First-principles data

With harmonic transition-state theory on r²SCAN+rVV10//rev-vdW-DF2, we obtain for the reaction IrO(chd)* → IrO* + chd* on Ir(100) (chd: 1,3-cyclohexadiene) (remark: the same calculation in rev-vdW-DF2 missed its lab check on barriers; the barrier may be far too high, as the path may not begin at the reactant's lowest pose; DFT didn't follow the whole path; the saddle is mainly another motion than the bond's breaking) a log10 of the forward rate constant in s⁻¹ (200 °C) of -1.0, a log10 of the forward rate constant in s⁻¹ (300 °C) of 1.3, a log10 of the forward rate constant in s⁻¹ (400 °C) of 3.0 and a log10 of the backward rate constant in s⁻¹ (300 °C, per site at unit coverages) of -9.5.
Calculations on the dissociation of adsorbed Rh(CH2CHCH2)3 into adsorbed Rh(CH2CHCH2)2(CH2CHCH) and H on CH2CHCH2-precovered Rh(211) (2.2 CH2CHCH2 per nm²) (lateral cell area: 1.78 nm²) with harmonic transition-state theory on RPBE//rev-vdW-DF2 (remark: may be too fast, as any rise to the separated fragments isn't counted; the reactant is unbound in this method, so this means little) yield a log10 of the forward rate constant in s⁻¹ (200 °C) of 12.1, a log10 of the forward rate constant in s⁻¹ (300 °C) of 12.3 and a log10 of the forward rate constant in s⁻¹ (400 °C) of 12.4.
Calculations on the reaction Ru(C6H6)(chd)* → Ru(cyclo[CCHCHCHCHCH])(chd)* + H* on Ru(10-15) precovered with 5.9 O per nm² (1.69 nm² cell, chd: 1,3-cyclohexadiene) with harmonic transition-state theory on optB88-vdW//rev-vdW-DF2 (remark: the same calculation in rev-vdW-DF2 missed its lab check on clean surfaces' barriers; the layer rearranges into a higher form than its reference, and a lower one may exist; an adsorbate's ring lies on the surface, and has nearly left its metal; the search may have missed a lower arrangement of the layer; may be too fast, as any rise to the separated fragments isn't counted) yield a log10 of the forward rate constant in s⁻¹ (200 °C) of 8.1, a log10 of the forward rate constant in s⁻¹ (300 °C) of 9.0 and a log10 of the forward rate constant in s⁻¹ (400 °C) of 9.6.
Calculations on the reaction MoH2Cp2* → MoH2(cyclo[CCHCHCHCH])(Cp)* + H* on Mo(321) precovered with 6.6 CO per nm² (lateral cell area: 1.67 nm²) with harmonic transition-state theory on r²SCAN+rVV10//rev-vdW-DF2 (remark: the same calculation in rev-vdW-DF2 missed its lab check on clean surfaces' barriers; an adsorbate's ring lies on the surface, and has nearly left its metal; the barrier may be too low, as DFT didn't follow the whole path; DFT didn't follow the whole path; may be too fast, as any rise to the separated fragments isn't counted) yield a log10 of the forward rate constant in s⁻¹ (200 °C) of 8.8, a log10 of the forward rate constant in s⁻¹ (300 °C) of 9.6 and a log10 of the forward rate constant in s⁻¹ (400 °C) of 10.1.